Simulation summary

According to r2SCAN with spin–orbit coupling, LaAlTe3 (C2/m) has a valence spin splitting of 0.00 meV, a valence spin splitting coefficient α of 0.00 eV Å, a conduction spin splitting of 0.00 meV and a conduction spin splitting coefficient α of 0.00 eV Å.
At the r2SCAN with spin–orbit coupling level, KCu$_2$AsS$_3$ (P$\bar{1}$, no. 2) shows a valence spin splitting of 0.00 meV, a valence spin splitting coefficient α of 0.00 eV Å, a conduction spin splitting of 0.00 meV and a conduction spin splitting coefficient α of 0.00 eV Å.
According to r2SCAN with spin–orbit coupling, nowackiite (Cu$_6$Zn$_3$As$_4$S$_{12}$) has a valence spin splitting of 0.00 meV, a valence spin splitting coefficient α of 0.09 eV Å and a conduction spin splitting of 4 meV.
At the r2SCAN with spin–orbit coupling level, Rb2Mg3S4 (Ibam) shows a valence spin splitting of 0.00 meV, a valence spin splitting coefficient α of 0.00 eV Å, a conduction spin splitting of 0.00 meV and a conduction spin splitting coefficient α of 0.00 eV Å.
According to r2SCAN with spin–orbit coupling, Cs$_2$NaLiTe$_2$ (P$\bar{4}$m2, no. 115) has a valence spin splitting of 0.00 meV and a conduction spin splitting of 0.00 meV.
According to r2SCAN with spin–orbit coupling, Ag2BiCl5 (C2/c) has a valence spin splitting of 0.00 meV, a valence spin splitting coefficient α of 0.00 eV Å, a conduction spin splitting of 0.00 meV and a conduction spin splitting coefficient α of 0.00 eV Å.
At the r2SCAN with spin–orbit coupling level, CaAs2O6 (P-31m) shows a valence spin splitting of 0.00 meV, a valence spin splitting coefficient α of 0.00 eV Å, a conduction spin splitting of 0.00 meV and a conduction spin splitting coefficient α of 0.00 eV Å.
At the r2SCAN with spin–orbit coupling level, K$_2$(OH)Br (P2$_1$/m, no. 11) shows a valence spin splitting of 0.00 meV, a valence spin splitting coefficient α of 0.00 eV Å, a conduction spin splitting of 0.00 meV and a conduction spin splitting coefficient α of 0.00 eV Å.
According to r2SCAN with spin–orbit coupling, BaNb$_2$O$_6$ (barium metaniobate) (C2/m, no. 12) has a valence spin splitting of 0.00 meV, a valence spin splitting coefficient α of 0.00 eV Å, a conduction spin splitting of 0.00 meV and a conduction spin splitting coefficient α of 0.00 eV Å.
According to r2SCAN with spin–orbit coupling, La$_3$UO$_6$Cl$_3$ (P6$_3$/m, no. 176) has a valence spin splitting of 0.00 meV, a valence spin splitting coefficient α of 0.00 eV Å, a conduction spin splitting of 0.00 meV and a conduction spin splitting coefficient α of 0.00 eV Å.
At the r2SCAN with spin–orbit coupling level, K4ZnCl6 (R-3c) shows a valence spin splitting of 0.00 meV, a valence spin splitting coefficient α of 0.00 eV Å, a conduction spin splitting of 0.00 meV and a conduction spin splitting coefficient α of 0.00 eV Å.
At the r2SCAN with spin–orbit coupling level, K$_2$TeSe$_2$ (Cmc2$_1$, no. 36) shows a valence spin splitting of 1 meV and a conduction spin splitting of 14 meV.
According to r2SCAN with spin–orbit coupling, Ba2LaInSe5 (Cmc21) has a valence spin splitting of 0.00 meV, a valence spin splitting coefficient α of 0.08 eV Å, a conduction spin splitting of 0.00 meV and a conduction spin splitting coefficient α of 0.13 eV Å.
At the r2SCAN with spin–orbit coupling level, K2SrCd2Se4 (C2/m) shows a valence spin splitting of 0.00 meV, a valence spin splitting coefficient α of 0.00 eV Å, a conduction spin splitting of 0.00 meV and a conduction spin splitting coefficient α of 0.00 eV Å.
According to r2SCAN with spin–orbit coupling, C$_{32}$H$_{34}$Cl$_4$O$_6$W$_2$ (P$\bar{1}$, no. 2) has a valence spin splitting of 0.00 meV, a valence spin splitting coefficient α of 0.00 eV Å, a conduction spin splitting of 0.00 meV and a conduction spin splitting coefficient α of 0.00 eV Å.
At the r2SCAN with spin–orbit coupling level, Y$_3$AuO$_6$ (P$\bar{1}$, no. 2) shows a valence spin splitting of 0.00 meV, a valence spin splitting coefficient α of 0.00 eV Å, a conduction spin splitting of 0.00 meV and a conduction spin splitting coefficient α of 0.00 eV Å.
According to r2SCAN with spin–orbit coupling, BaSeO$_4$ (barium selenate) (P2$_1$/c, no. 14) has a valence spin splitting of 0.00 meV, a valence spin splitting coefficient α of 0.00 eV Å, a conduction spin splitting of 0.00 meV and a conduction spin splitting coefficient α of 0.00 eV Å.
At the r2SCAN with spin–orbit coupling level, Bi2MoO6 (Pca21) shows a valence spin splitting of 0.00 meV and a conduction spin splitting of 46 meV.
According to r2SCAN with spin–orbit coupling, Ba$_2$PbB$_6$O$_{12}$ (R$\bar{3}$, no. 148) has a valence spin splitting of 0.00 meV, a valence spin splitting coefficient α of 0.00 eV Å, a conduction spin splitting of 0.00 meV and a conduction spin splitting coefficient α of 0.00 eV Å.
At the r2SCAN with spin–orbit coupling level, BaAg$_2$ZrS$_4$ (I222, no. 23) shows a valence spin splitting of 0.00 meV, a valence spin splitting coefficient α of 0.10 eV Å and a conduction spin splitting of 4 meV.
At the r2SCAN with spin–orbit coupling level, Hg7P4Br6 (P21/c) shows a valence spin splitting of 0.00 meV, a valence spin splitting coefficient α of 0.00 eV Å, a conduction spin splitting of 0.00 meV and a conduction spin splitting coefficient α of 0.00 eV Å.
According to r2SCAN with spin–orbit coupling, BiNbF$_{10}$ (P$\bar{1}$, no. 2) has a valence spin splitting of 0.00 meV, a valence spin splitting coefficient α of 0.00 eV Å, a conduction spin splitting of 0.00 meV and a conduction spin splitting coefficient α of 0.00 eV Å.
According to r2SCAN with spin–orbit coupling, Ba$_3$MgGeN$_4$ (Pnna, no. 52) has a valence spin splitting of 0.00 meV, a valence spin splitting coefficient α of 0.00 eV Å, a conduction spin splitting of 0.00 meV and a conduction spin splitting coefficient α of 0.00 eV Å.
According to r2SCAN with spin–orbit coupling, SrY$_2$Te$_4$ (Pnma, no. 62) has a valence spin splitting of 0.00 meV, a valence spin splitting coefficient α of 0.00 eV Å, a conduction spin splitting of 0.00 meV and a conduction spin splitting coefficient α of 0.00 eV Å.